DFT results

HSE06 predicts that TiSr₂N₂Br₂ (space group I4/mmm) (at 5 GPa) has a computed E_g of 1.08 eV.